Calculated properties

formula, symmetry, case, method, result
AlTi₄N₃, P6₃/mmc, (101̄0)-oriented surface, PET-MAD, "adsorption energy of whole N2 by a learned potential, which relaxed the structures -0.96 eV"
CoMoTeO₆, P2₁2₁2, -, r2SCAN+U+rVV10, exfoliation energy without the dispersion term 14.9 meV/Å²